Calculated properties

SrSnS₃ (112̄0) (R3̄), d_slab = 10.2 Å; MS0; EA: 4.5 eV
Ag₂SiTe₃ (P2₁/c), neutral Siᵢ defect, 24-atom supercell, elemental reference states; HSE06 (remark: doubtful: it includes the strain energy of another functional's geometry); ΔEf: 2.1 eV
PbO2 (Pnma), (100) surface, 4.1 Å film; MS-B86bl (remark: doubtful: it includes the strain energy of another functional's geometry); surface energy σ: 0.3 J/m2
CoTeS (P3m1); r²SCAN (remark: doubtful: it includes the strain energy of another functional's geometry); enthalpy of formation: -0.2 eV per atom
CaZrP (100) (P4/nmm), d_slab = 10.3 Å; LDA (remark: doubtful: it includes the strain energy of another functional's geometry); surface energy σ: 1.4 J/m2
Fe₃Co₅Pt (Imm2); r²SCAN; atomic volume: 12 Å3/atom
Ga₃AlP₃Sb (112̄0) (R3m), d_slab = 9.9 Å; r²SCAN+D4 (remark: doubtful: it includes the strain energy of another functional's geometry); surface energy σ: 0.8 J/m2
Sr₂CaNi₉ (R3m); r²SCAN; enthalpy of formation: 0.0 eV per atom
Sr₃ZnN (R3̄m), Ni_Zn defect, 1 of 7 replaced; PBEsol; substitution energy: 1.1 eV
SrCa₂As₂ (P3̄m1), Bi_Ca defect, 1 of 12 replaced; vdW-DF-cx (remark: doubtful: the moment doesn't fit the electron count, so bands are partly filled on this k-mesh); net spin magnetic moment per cell: 0.562 Bohr magnetons; maximum local spin moment: 0.153 Bohr magnetons
DyNi₂Ge₂ (100) (I4/mmm), d_slab = 4.0 Å; PBEsol; surface energy σ: 1.5 J/m2
Zr₂TiZn₃ (101) (P4/mmm), d_slab = 9.2 Å; HISS; calculated bandgap: 0.0 eV
RbMoTeO₆ (112̄0) (P312), d_slab = 10.7 Å; PBEsol; E_vac − E_VBM: 7.3 eV
BiSb₃P₄S₄ (P1); HSE06+D3; ρ: 4.231 g/cc; average nearest-neighbor distance: 2.248 Å; lattice parameter along the a axis: 6.075 Å; b-axis lattice constant: 7.547 Å; cell parameter along the c axis: 8.047 Å; mean nearest-neighbour (NN) distance of antimony for a coordination number of 2: 2.514 Å
Mg₂AuAg, film, in (110) orientation,, ca. 9 Å thick, outermost silver exchanged for cadmium; TM (remark: doubtful); D(E) averaged from about 0.2 eV below to about 0.2 eV above EF: 0.316 states/eV per atom
B-V₂O₅, Re_V defect, 1 of 8 replaced; PBEsol (remark: doubtful: the moment doesn't fit the electron count, so bands are partly filled on this k-mesh); net spin magnetic moment per cell: 0.935 Bohr magnetons; maximum local spin moment: 0.130 Bohr magnetons
Sn2BiSb3Te8 (R3m), Si substituting for Sb (site 1 of 3), 8.33% Si; HSE06; calculated widest gap in the density of states around EF: 0.460 eV; calculated HOMO-LUMO energy gap ΔEHL: 0.000 eV
ZrTiSe₂S₂ (P2/m); LDA (remark: doubtful: it includes the strain energy of another functional's geometry); enthalpy of formation: -1.4 eV per atom
ScOsGe (P-62m), (10-10) surface, 12.0 Å film; SevenNet-l3i5 (machine-learned potential); surface energy σ: 1.5 J/m2
Cs₂CdNiF₆ (Fm3̄m); MACE-MPA-0 (machine-learned potential) (remark: not the ground state); B0: 55 GPa
LiBeN (P2₁/c), Ge_N defect, 1 of 16 replaced; HSE06; calculated widest gap in the density of states around EF: 1.270 eV; calculated HOMO-LUMO energy gap ΔEHL: 1.270 eV; net spin magnetic moment per cell: 1 Bohr magnetons; maximum local spin moment: 0.183 Bohr magnetons
Zr₃CP (Cmcm); vdW-DF3-opt2; D(E) averaged from about 0.2 eV below to about 0.2 eV above EF: 0.424 states/eV per atom
La2MnAuN (P4/mmm), Co substituting for Mn, 25% Co; PBEsol (remark: doubtful); D(E) averaged from about 0.4 eV below to about 0.4 eV above EF: 0.726 states/eV per atom; spin polarisation in the vicinity of the Fermi level: -2.31 %; net spin magnetic moment per cell: 0.164 Bohr magnetons; maximum local spin moment: 1.908 Bohr magnetons
HfNb₃WC₅ (R3m), Ti_Hf defect, 1 of 4 replaced; HSE06 (remark: doubtful: the cells may differ in a second way, such as a distortion that only some of them made, so their differences needn't come from the stated change); substitution energy: 0.0 eV
PtZn3 (Pm-3m), neutral Zn-on-Pt antisite, 32-atom cell; PBEsol; D(E) averaged from about 0.4 eV below to about 0.4 eV above EF: 0.291 states/eV per atom
Zr₅Ru₆Al (Immm), neutral V_Zr defect (site 3 of 3), 24-atom supercell, elemental reference states; LDA (remark: doubtful: it includes the strain energy of another functional's geometry); ΔEf: 5.2 eV
CsTlO2 (R-3m), neutral Tl-on-Cs antisite, 28-atom cell; r²SCAN; mean outward NN displacement Δr around the defect: -0.029 Å; maximum atomic displacement in the host lattice: 0.138 Å
Pt₂B (P6₃/mmc), Se_B defect, 1 of 8 replaced; PBEsol; D(E) averaged from about 0.4 eV below to about 0.4 eV above EF: 0.466 states/eV per atom
TiCoAl₂ (P4/mmm), neutral V_Al defect, 32-atom supercell, elemental reference states; HSE06 (remark: doubtful: it includes the strain energy of another functional's geometry); ΔEf: 3.5 eV
MnHfSb₂ (101̄0) (P3̄m1), d_slab = 6.9 Å; PET-OMat-S (machine-learned potential); surface energy σ: 0.9 J/m2
Rb₂AsP₂ (Fmmm), neutral V_P defect, simulation box of 30 atoms; r²SCAN+D4; net spin magnetic moment per cell: 1 Bohr magnetons; maximum local spin moment: 0.156 Bohr magnetons
KCuTe, film, in (112̄0) orientation,, thickness ≈ 11 Å, indices referred to the ordered cell, Cs substituted for the outermost K; r²SCAN; E_vac − E_VBM: 3.4 eV